Calculated properties

[PBEsol on HSE06 geometries] SiO2/Si(111), Si dangling bond (backed by three Si, a centre of the Pb family) (charge +1; 1.2 Å into the Si from the interface; nearest its centre are Si at 0.0 Å, Si at 2.3 Å and Si at 2.3 Å) in a stack (remark: atoms' shifts narrowly missed their lab check; one small model of the interface): initial-state shift in the 2p binding energy of one silicon atom caused by the defect centered 4.0 Å away = 0.38 eV, defect-induced Si 2p XPS binding energy shift in the initial-state approximation, averaged over 3 atoms located 4.1 Å from the center of the defect = 0.32 eV, initial-state shift in the 1s binding energy of one oxygen atom caused by the defect centered 4.1 Å away = 0.31 eV
[r2SCAN] amorphous 4:1:1 indium-gallium-zinc oxide, O atom (of a hydroxyl; neighbours In at 2.17 Å (which has 5 O), In at 2.24 Å (6 O), In at 2.33 Å (6 O); H at 0.977 Å; 0.98 Å from the defect) at interstitial H (charge +1; as a hydroxyl; nearest metals In at 2.5 Å, In at 2.6 Å, In at 2.8 Å, Ga at 3.1 Å and In at 3.1 Å) (remark: such values missed their lab check; a learned potential made the glass): ¹⁷O NMR quadrupolar coupling parameter C_Q = -5.96 MHz, EFG tensor asymmetry = 0.45
[r2SCAN] 180° polarization domain wall on the (100) plane of orthorhombic Hf0.5Zr0.5O2 (space group No. 29, Pca2_1), with the tetragonal pattern kept and the polar layers in register, cations ordered in planes that alternate along c, at +1% biaxial strain across the polar axis (remark: not checked against measurements): DW energy = 199.5 mJ/m², areal energy barrier for the whole domain wall to move by one step, oxygen not leaving its cation tetrahedron = 108.3 mJ/m², polarisation change across the wall, with oxygen remaining in its cation tetrahedron = 95.7 μC/cm2
[r2SCAN+rVV10] oxygen vacancy near the a-HfO2/a-InGa3Zn2O8 interface, 5.5 Å into the amorphous HfO2 from interface 2, total charge 0, reaction: the O vacancy + H2 → 2 H on its cations (remark: one path at one site in one model; the H2 is bound to the site; may include a change elsewhere in the stack; more than one step, with one saddle converged; a lower spin state wasn't relaxed; not checked against measurements): reverse activation energy = 2.29 eV
[dielectric-dependent r2SCAN hybrid on r2SCAN geometries] GaAs in F-43m, Zn on Ga's site at the As core of the 90° Shockley partial, Burgers vector 1/6⟨112⟩, line along ⟨110⟩, glide plane (111), core structure: glide set, with the double-period reconstruction, one defect per 16.0 Å of line (remark: the same calculation in r2SCAN missed its lab check in Si; includes the potential of a charged line, which depends on the cell): defect–dislocation binding energy for q = -1, positive for attraction = 0.57 eV
[HISS] 4H-SiC in P63mc, interstitial C, net spin 2 μB at charge 0 and 1 μB at charge -1, in a metastable form at charge -1 (remark: the spin is unsure): ΔQ (0/-1) = 0.63 amu^½ Å, ΔR_max between charge states 0 and -1 = 0.05 Å
[LDA on r2SCAN+rVV10 geometries] free-standing fluorite (Fm-3m) CeO2(110) slab with 8 cation layers, 42 Å² surface cell, 2 H2O added to each of the top and bottom faces (remark: not checked against measurements): energy relative to the bulk cubic (fluorite, Fm-3m) phase and free H2O at 0 K = 117.6 meV per cation
[scalar-relativistic r2SCAN] isolated neutral P–Hf diatomic system, lowest state found, repulsive part of V(R), classical collision of moving Hf with stationary P, lab-frame projectile energy (remark: not checked against measurements): nuclear stopping cross section per target atom at a projectile energy of 676 eV = 675 eV Å², nuclear stopping cross section per target atom at a projectile energy of 2029 eV = 1250 eV Å², nuclear stopping cross section per target atom at a projectile energy of 6763 eV = 2160 eV Å², nuclear stopping cross section per target atom at a projectile energy of 20288 eV = 3320 eV Å²
[rev-vdW-DF2] (N_S)_2 complex on adjacent sites across the thickness of a free-standing 2H-WS2 single layer (remark: a lower bound, as the guest's own compounds aren't counted; not checked against measurements): E^f(q = 0) at the W-rich limit, N chemical potential set by gaseous N2 = 0.86 eV, E^f(q = 0) at the S-rich limit, N chemical potential set by gaseous N2 = 3.35 eV
[PBEsol on HSE06 geometries] α-quartz SiO2, substitutional Cr on the Si site, charge -1, spin 3/2, about C2 symmetry, nucleus: Si with 4 O at 1.57 to 1.63 Å, 3.2 Å from the atom with the most spin, mean of 2 alike (remark: the isotropic part lacks core polarization): ²⁹Si Fermi contact term = -11.2 MHz, anisotropic part b of the silicon-29 hyperfine interaction (where A∥ = a + 2b) = -0.71 MHz
[CCSD(T)//ωB97X-D3(BJ)] reaction ScH2(g) → ScH(g) + H(g) (remark: not checked against measurements; a ground state's spin is unsure): bond dissociation energy D_0 = 2.68 eV
[transition-state theory on ωB97M-V//r2SCAN+rVV10] H/GaN(0001) (adsorbed H outside the reacting site, 1 In atom in the nearest like top-layer site not bonded to it), reaction NH3(g) + CH3* → NH2* + CH4(g) (exchange with a surface group; the molecule's H atom bonds to the surface group's C atom, and the rest of the molecule stays on the surface) at a surface Ga atom, H adatoms at 0.75 per surface atom, one of them on an adjacent Ga, 1.05 nm² cell (remark: not checked against measurements): log10 of the rate in s⁻¹ per unoccupied site for gas-phase reactant at 1 Torr crossing the barrier at 700 °C = 3.1, log10 of the rate in s⁻¹ per unoccupied site for gas-phase reactant at 1 Torr crossing the barrier at 900 °C = 2.9, log10 of the rate in s⁻¹ per unoccupied site for gas-phase reactant at 1 Torr crossing the barrier at 1100 °C = 2.8, log k (base 10, s⁻¹) referenced to the adsorbed state, T = 700 °C = 4.7, log k (base 10, s⁻¹) referenced to the adsorbed state, T = 900 °C = 6.1, log k (base 10, s⁻¹) referenced to the adsorbed state, T = 1100 °C = 7.1
[r2SCAN+rVV10] AlEt3 adsorbed on fluorinated wurtzite ZnO(10-10), with 11.9 F per nm², coverage 0.75 per nm², intact (remark: not checked against measurements; counts from the monomer, though the vapour can be largely dimers; the surface is metastable, as it has a lower form; a bond of the surface opens): energy of adsorption, negative when adsorption is favorable = -1.91 eV
[LDA] a 4-layer stack of H-MoTe2 in AbA BcB CaC AbA stacking, sites lettered from the bottom, anions in capitals, in an applied vertical field D/ε0, positive upward, atoms held fixed (remark: not checked against measurements): theoretical band gap under an applied electric field of 2 V/nm = 0.537 eV
[scalar-relativistic r2SCAN] isolated neutral H–Ti diatomic system, lowest state found, V(r)/(Z_1Z_2e²/4πε_0r) (remark: not checked against measurements): screening function φ(0.25 Å) = 0.294, screening function φ(0.3 Å) = 0.243
[B3LYP-D4/C-PCM] second transition state in the aqueous cleavage of the Si-N bond of Si(NHSiH3)3-NH2 (a cluster model of silicon nitride) by H3PO4 with H3O⁺, 3 further explicit waters, etchant at 1 mol/L, its parts already together, associative path; at this point: H transfer: Si–N_LG distance (LG: leaving group) = 2.027 Å, imaginary frequency magnitude = 722 cm-1